Relaxed structures from a DFT study of a Si vacancy near the interface of nitrided SiO2 on the polar faces of 4H-SiC

They can include metastable forms and reference structures, such as a clean host or a free molecule. Learned potentials proposed many of the starting structures, and made any amorphous part.

A periodic cell (C166H6N26O124Si243, net moment 2 μB), relaxed in HSE06:
565
Lattice="10.6704 11.089 0 -11.524 11.089 0 -0.4669 -0.38 26.8402" pbc="T T T"
C 7.554 11.802 0.543
C -3.54 11.795 0.566
C 3.288 7.296 0.718
C 0.203 7.95 0.699
C -9.498 13.147 0.747
C 1.596 13.159 0.734
C 2.853 18.39 0.723
C -0.229 19.041 0.704
C -0.97 2.955 0.806
C -4.767 6.526 0.77
C -1.4 14.035 0.828
C -5.185 17.615 0.789
C 1.214 5.06 0.896
N -2.729 8.794 0.916
N 8.368 8.795 0.914
N -5.698 9.573 0.902
N 5.395 9.572 0.884
N -0.559 10.976 0.925
N 10.539 10.979 0.917
N 4.57 12.474 0.942
C 0.776 16.161 0.906
N -1.853 5.834 1.029
N -8.655 10.251 0.982
N 2.441 10.254 0.966
N -6.521 12.469 0.959
N -4.431 14.704 1.005
N 6.662 14.708 0.987
N -7.329 15.375 1.014
N 3.759 15.382 1.001
N -2.28 16.923 1.052
Si -6.078 7.862 1.315
Si 5.028 7.864 1.316
Si -1.055 9.293 1.319
Si -4 10.014 1.283
Si 7.094 10.02 1.258
Si -1.8 12.229 1.334
Si 9.296 12.238 1.301
Si -1.486 20.388 1.312
Si -2.327 4.146 1.445
Si -3.056 7.084 1.425
Si 1.989 8.555 1.354
Si -6.965 10.762 1.397
Si 4.13 10.765 1.381
Si -9.957 11.407 1.4
Si 1.144 11.42 1.381
Si -4.846 12.997 1.377
Si 6.246 13.002 1.358
Si -7.767 13.679 1.398
Si 3.325 13.686 1.385
Si 1.552 19.646 1.374
Si 0.759 3.332 1.451
Si 2.945 5.52 1.455
Si -0.164 6.254 1.488
Si 0.331 14.43 1.452
Si -2.752 15.234 1.464
Si -5.681 15.873 1.471
Si 5.409 15.876 1.456
Si 2.511 16.614 1.454
Si -0.598 17.355 1.514
Si -3.472 18.181 1.451
C -6.114 7.781 3.224
C 5.004 7.788 3.23
C 1.991 8.501 3.248
C -0.976 9.243 3.229
C -3.975 10.036 3.208
C 7.107 10.051 3.178
C -1.847 12.229 3.235
C 9.244 12.26 3.188
C 6.271 12.958 3.244
C -1.41 20.346 3.219
C 0.738 3.326 3.318
C -2.275 4.098 3.309
C 2.884 5.567 3.321
C -0.124 6.289 3.337
C -3.126 7.064 3.297
C -6.965 10.737 3.279
C 4.133 10.742 3.264
C -9.967 11.448 3.299
C 1.144 11.475 3.269
C -4.818 12.951 3.265
C -7.818 13.677 3.289
C 3.278 13.687 3.277
C 0.312 14.433 3.317
C -2.696 15.188 3.328
C -5.662 15.928 3.333
C 5.423 15.926 3.318
C 2.451 16.658 3.319
C -3.525 18.174 3.335
C 1.545 19.594 3.276
C -0.557 17.401 3.368
Si 8.826 10.526 3.78
Si 0.272 1.592 3.903
Si 2.445 3.826 3.93
Si -0.558 4.559 3.933
Si -3.547 5.336 3.934
Si 4.589 6.076 3.925
Si 1.589 6.789 3.923
Si -1.413 7.541 3.919
Si -4.406 8.305 3.878
Si 6.715 8.334 3.886
Si -7.401 9.011 3.889
Si 3.71 9.015 3.879
Si 0.719 9.743 3.888
Si -2.265 10.492 3.862
Si -5.257 11.236 3.899
Si 5.837 11.248 3.883
Si -8.257 11.952 3.917
Si 2.852 11.965 3.906
Si -0.134 12.701 3.902
Si -3.123 13.451 3.909
Si 7.963 13.455 3.887
Si -6.101 14.185 3.919
Si 4.99 14.189 3.908
Si 2.021 14.924 3.931
Si -0.982 15.664 3.947
Si -3.959 16.441 3.949
Si 4.151 17.158 3.924
Si 1.164 17.877 3.94
Si 0.244 20.807 3.946
Si -1.814 18.687 3.979
C 0.201 1.521 5.788
C 2.424 3.816 5.81
C -0.558 4.556 5.809
C -3.543 5.323 5.812
C 4.598 6.089 5.808
C 1.587 6.789 5.809
C -1.412 7.535 5.803
C -4.409 8.286 5.783
C 6.771 8.385 5.79
C -7.402 9.005 5.791
C 3.718 9.012 5.783
C 0.726 9.736 5.783
C -2.267 10.483 5.766
C -5.262 11.232 5.797
C 5.831 11.261 5.777
C -8.286 11.93 5.806
C 2.857 11.965 5.798
C -0.133 12.701 5.791
C 7.95 13.437 5.774
C -3.119 13.452 5.799
C -6.099 14.191 5.804
C 4.986 14.199 5.796
C 2.015 14.923 5.811
C -0.977 15.673 5.821
C -3.936 16.469 5.824
C 4.153 17.156 5.808
C 1.176 17.865 5.823
C -1.729 18.796 5.907
C 0.143 20.71 5.891
Si 0.694 3.29 6.41
Si -2.271 4.072 6.407
Si 2.878 5.561 6.419
Si -0.13 6.295 6.413
Si -3.122 7.049 6.424
Si -6.109 7.786 6.428
Si 5.031 7.826 6.425
Si 2.012 8.512 6.427
Si -0.982 9.257 6.417
Si -3.976 10.002 6.414
Si 7.186 10.151 6.444
Si -6.973 10.726 6.424
Si 4.139 10.735 6.418
Si -10.018 11.399 6.419
Si 1.15 11.46 6.405
Si 9.103 12.087 6.395
Si -1.84 12.204 6.402
Si -4.824 12.954 6.426
Si 6.253 12.971 6.415
Si -7.817 13.674 6.418
Si 3.292 13.691 6.418
Si 0.306 14.429 6.419
Si -2.689 15.19 6.418
Si -5.657 15.935 6.43
Si 5.422 15.919 6.428
Si 2.457 16.644 6.429
Si -0.532 17.402 6.437
Si -3.488 18.218 6.443
Si 1.574 19.577 6.452
C -1.097 20.052 6.589
C -1.352 20.294 8.122
C 0.73 3.319 8.286
C -2.271 4.076 8.277
C -5.248 4.819 8.315
C 2.881 5.557 8.293
C -0.132 6.301 8.286
C -3.114 7.04 8.315
C -6.1 7.774 8.317
C 5.003 7.782 8.31
C -9.076 8.496 8.338
C 2.009 8.507 8.322
C -0.977 9.256 8.309
C -3.97 9.992 8.306
C 7.134 10.002 8.322
C -6.959 10.723 8.317
C 4.144 10.725 8.313
C -9.941 11.442 8.284
C 1.159 11.449 8.283
C -1.835 12.19 8.279
C 9.249 12.165 8.272
C -4.819 12.95 8.313
C 6.276 12.951 8.308
C -7.793 13.685 8.292
C 3.306 13.689 8.296
C 0.312 14.419 8.298
C -2.695 15.177 8.287
C -5.671 15.913 8.314
C 2.459 16.643 8.305
C -0.547 17.381 8.303
C -3.534 18.135 8.319
Si -1.007 2.816 8.851
Si -3.967 3.588 8.936
Si 1.164 5.085 8.88
Si -1.827 5.795 8.929
Si -4.821 6.542 8.947
Si 0.294 8.015 8.95
Si -2.683 8.768 8.94
Si -5.676 9.491 8.95
Si 5.427 9.493 8.948
Si -11.642 10.943 8.875
Si -0.542 10.98 8.936
Si -3.537 11.716 8.937
Si -6.527 12.451 8.941
Si 4.571 12.453 8.941
Si -9.492 13.155 8.882
Si 1.61 13.161 8.89
Si -1.43 13.923 8.868
Si -4.391 14.681 8.938
Si -7.376 15.411 8.944
Si 0.747 16.173 8.899
Si -2.248 16.89 8.935
Si -5.244 17.638 8.943
Si -0.116 19.089 8.945
Si -3.076 19.862 8.883
Si -7.798 7.268 8.967
Si 3.294 7.275 8.951
Si -8.665 10.225 8.957
Si 2.433 10.231 8.955
Si 7.555 11.718 8.951
Si 3.722 15.409 8.955
C -1.011 2.822 10.701
C 1.168 5.1 10.74
C -9.477 13.146 10.74
C 1.623 13.15 10.749
C -1.436 13.919 10.715
C -3.957 3.593 10.828
C -1.822 5.792 10.829
C -4.818 6.54 10.841
C -2.68 8.774 10.832
C -5.681 9.479 10.848
C 5.418 9.479 10.845
C -11.636 10.964 10.797
C -0.533 10.987 10.84
C -3.534 11.718 10.831
C 7.558 11.723 10.835
C -6.53 12.45 10.832
C 4.567 12.45 10.834
C -4.383 14.683 10.829
C 0.746 16.189 10.756
C -2.246 16.884 10.832
C -5.242 17.633 10.835
C -3.084 19.871 10.793
C -7.81 7.261 10.869
C 3.284 7.264 10.856
C 0.282 8.011 10.856
C -8.67 10.22 10.863
C 2.427 10.223 10.864
C -7.373 15.412 10.851
C 3.725 15.411 10.861
C -0.142 19.098 10.853
Si 0.733 3.326 11.13
Si 0.309 14.416 11.144
Si -1.384 1.129 11.415
Si -2.228 4.054 11.429
Si -3.102 7.041 11.432
Si 7.13 9.994 11.435
Si -1.813 12.228 11.435
Si -4.823 12.959 11.438
Si 6.273 12.96 11.44
Si -2.655 15.148 11.435
Si -3.523 18.139 11.415
Si -5.228 4.817 11.479
Si 2.847 5.535 11.482
Si -0.118 6.268 11.482
Si -6.106 7.746 11.496
Si 4.99 7.747 11.488
Si -9.108 8.487 11.483
Si 1.988 8.489 11.481
Si -0.977 9.276 11.473
Si -3.976 9.995 11.453
Si -6.955 10.721 11.459
Si 4.144 10.721 11.459
Si -9.937 11.471 11.482
Si 1.166 11.478 11.502
Si -7.819 13.684 11.455
Si 3.28 13.684 11.463
Si -5.655 15.909 11.473
Si 2.423 16.622 11.495
Si -0.542 17.358 11.486
Si -1.398 20.36 11.464
C 0.735 3.324 12.854
C 0.31 14.411 12.867
C -1.363 1.162 13.314
C -2.19 4.043 13.345
C -3.094 7.054 13.295
C -3.987 10.006 13.338
C 7.116 10.003 13.323
C -6.959 10.707 13.348
C 4.14 10.707 13.348
C -1.795 12.257 13.332
C -4.839 12.971 13.305
C 6.259 12.97 13.306
C -3.519 18.15 13.281
C -5.187 4.827 13.392
C 2.826 5.497 13.42
C -0.126 6.245 13.435
C -6.125 7.716 13.415
C 4.971 7.716 13.407
C -9.128 8.479 13.367
C 1.97 8.478 13.366
C -0.983 9.309 13.382
C -7.835 13.698 13.361
C 3.264 13.697 13.37
C -2.618 15.136 13.351
C -5.616 15.919 13.386
C 2.401 16.585 13.431
C -0.552 17.336 13.438
C -1.408 20.397 13.37
C -9.933 11.5 13.473
C 1.168 11.501 13.489
Si 0.36 1.834 13.874
Si -2.684 2.35 13.909
Si 2.211 3.731 13.871
Si -0.371 4.375 13.884
Si -3.426 5.326 13.916
Si -7.412 8.978 13.924
Si 3.686 8.977 13.922
Si 8.807 10.549 13.928
Si -2.294 10.552 13.941
Si -5.269 11.248 13.941
Si 5.833 11.245 13.934
Si -0.067 12.924 13.889
Si -3.116 13.444 13.919
Si 1.786 14.819 13.883
Si -0.798 15.466 13.892
Si -3.855 16.423 13.909
Si -1.843 18.67 13.946
Si 4.553 5.957 14.047
Si -1.416 7.578 13.951
Si -4.393 8.259 13.965
Si 6.704 8.261 13.954
Si -8.19 11.975 13.993
Si 2.912 11.973 14.002
Si -6.102 14.215 13.983
Si 4.999 14.213 13.988
Si -6.541 5.956 14.054
Si 1.568 6.726 14.077
Si -10.378 9.74 14.055
Si 0.721 9.738 14.062
Si 1.141 17.817 14.081
C 0.735 3.291 15.167
C 0.308 14.384 15.179
H -4.376 8.255 15.445
H 6.721 8.257 15.434
O -2.696 2.182 15.547
O -3.126 5.448 15.528
O -7.614 8.939 15.545
O 3.487 8.933 15.543
O -3.562 16.554 15.52
O -2.552 10.74 15.574
O 8.554 10.734 15.562
O -7.886 12.06 15.616
O 3.221 12.055 15.623
O -3.136 13.28 15.557
O 4.55 5.672 15.687
N -1.584 7.774 15.663
N -5.227 11.504 15.682
N 5.879 11.499 15.677
N -6.154 14.195 15.744
N 4.955 14.191 15.749
O 4.129 16.758 15.693
N -2.017 18.872 15.657
N 0.74 9.422 15.806
N 0.307 20.519 15.8
N 1.633 6.79 15.856
N 1.204 17.887 15.86
Si -3.606 11.846 16.184
Si 7.501 11.84 16.175
H 0.719 3.262 16.254
Si -8.972 8.442 16.28
Si 2.132 8.432 16.279
Si -6.473 12.558 16.283
Si 4.637 12.553 16.284
H 0.291 14.357 16.267
Si -2.099 6.318 16.424
Si -2.532 17.417 16.42
O -0.729 5.442 16.697
Si -0.611 8.773 16.691
Si -6.509 15.585 16.727
Si 4.594 15.581 16.732
O -1.164 16.541 16.691
Si -1.046 19.872 16.686
Si 0.615 6.257 17.177
Si 0.181 17.354 17.175
O -4.968 5.176 17.709
O -2.868 6.766 17.741
O 0.034 7.682 17.716
O -5.395 16.268 17.7
O -3.3 17.863 17.739
O -0.401 18.78 17.712
O -8.523 8.449 17.808
O 2.584 8.429 17.807
O -1.304 9.698 17.822
O -3.613 11.962 17.762
O 7.494 11.954 17.754
O -7.593 15.024 17.838
O 3.504 15.017 17.834
O -1.739 20.794 17.819
O -6.626 12.61 17.898
O 4.481 12.604 17.9
Si -4.212 6.348 18.519
Si -4.642 17.438 18.516
O 1.158 5.659 18.608
O 0.722 16.756 18.607
O -5.125 7.675 18.692
O 5.964 7.672 18.694
Si 3.571 13.67 18.746
O 0.284 0.664 18.825
O -0.156 11.756 18.834
Si -7.527 13.678 18.751
O 2.088 13.072 18.946
O -9.011 13.083 18.954
Si -1.083 10.476 19.215
Si -1.506 21.57 19.212
Si -8.634 8.864 19.348
Si 2.463 8.858 19.342
O -5.076 10.341 19.303
O 6.034 10.335 19.301
Si -3.905 11.467 19.261
Si 7.198 11.468 19.255
O -9.023 10.431 19.385
O 2.058 10.421 19.363
Si -9.802 11.839 19.568
Si 1.291 11.832 19.562
Si -5.563 8.84 19.73
Si 5.534 8.84 19.73
O -2.532 10.819 19.764
O 8.576 10.84 19.769
O -3.647 5.814 19.927
O -4.078 16.899 19.923
Si 0.688 6.378 20.027
O -7.152 8.771 19.968
O 3.944 8.784 19.968
Si 0.251 17.475 20.025
O -0.947 6.205 20.129
O 1.43 7.84 20.079
O -4.106 12.807 20.134
O 6.984 12.812 20.12
O -1.384 17.302 20.125
O 0.998 18.935 20.078
O -6.914 13.874 20.225
O 4.18 13.874 20.22
O -0.379 9.832 20.566
O -0.802 20.924 20.561
Si -2.288 5.507 20.749
Si -2.72 16.599 20.749
O -2.175 3.879 20.842
O -2.602 14.971 20.849
O -4.885 8.473 21.139
O 6.205 8.466 21.142
O -10.108 11.975 21.165
O 1 11.965 21.163
Si -3.186 2.7 21.32
Si -3.612 13.792 21.33
O 1.202 5.676 21.401
O 0.76 16.773 21.399
Si -6.401 13.705 21.745
Si 4.696 13.699 21.737
Si -10.888 10.7 21.828
Si 0.209 10.698 21.83
O -4.982 14.475 21.879
O 6.115 14.469 21.875
O -2.529 6.1 22.224
O -3.477 10.419 22.163
O 7.618 10.409 22.155
O -6.083 12.171 22.176
O 5.01 12.162 22.161
O -2.963 17.195 22.223
O -2.465 1.832 22.483
Si -4.481 9.211 22.499
Si 6.611 9.206 22.5
O -2.893 12.93 22.5
O -0.572 0.071 22.771
O -9.838 9.941 22.802
O 1.254 9.935 22.807
O -0.996 11.171 22.771
O -7.527 14.218 22.769
O 3.571 14.209 22.761
Si 1.304 5.789 23.005
Si -2.554 11.428 23.006
Si 8.54 11.421 22.995
Si 0.864 16.873 23.004
O -5.76 9.822 23.265
O 5.336 9.822 23.267
O -3.752 8.15 23.424
O 7.337 8.146 23.43
O 1.849 4.379 23.542
Si -3.363 6.6 23.491
O 2.352 6.923 23.468
Si 4.861 11.333 23.542
O 1.418 15.459 23.519
Si -3.79 17.688 23.497
O 1.903 18.012 23.474
Si -6.233 11.331 23.55
O -4.697 5.707 23.693
O -5.117 16.787 23.709
O -0.082 6.128 23.753
O -0.52 17.194 23.762
O -7.792 11.309 23.884
O 3.302 11.309 23.88
Si 2.762 14.756 24.035
Si 3.194 3.67 24.051
Si -9.063 10.372 24.164
Si 2.034 10.37 24.165
O -2.904 11.112 24.572
O 8.186 11.112 24.56
O -6.522 7.324 24.691
O 4.59 7.321 24.703
O 4.204 4.687 24.8
Si -5.81 5.874 24.841
O -2.449 6.547 24.803
Si -8.116 7.533 24.809
Si 2.996 7.533 24.808
O -5.38 11.959 24.797
O 5.715 11.975 24.78
O 3.767 15.78 24.781
O -2.875 17.64 24.808
Si 5.299 5.87 24.86
O -8.544 9.065 24.933
O 2.56 9.064 24.931
Si -0.965 6.062 25.107
O -10.007 11.239 25.138
O 1.088 11.24 25.136
O -8.874 13.641 25.088
O 2.215 13.642 25.074
Si -1.397 17.142 25.12
O -0.041 2.179 25.235
O -0.479 13.267 25.238
O -2.813 2.373 25.354
O -3.249 13.456 25.375
O -1.113 4.484 25.479
Si -3.92 11.957 25.528
Si 7.176 11.968 25.51
O -1.557 15.568 25.503
Si 1.432 1.664 25.705
Si 0.999 12.758 25.696
Si -1.355 2.926 25.835
Si -1.792 14.007 25.852
O -0.295 7.148 26.146
O -4.999 5.889 26.23
O 2.548 6.727 26.152
O -5.411 16.977 26.249
O 2.11 17.823 26.157
O -0.72 18.227 26.154
H 0.788 4.683 26.646
H 0.338 15.797 26.657
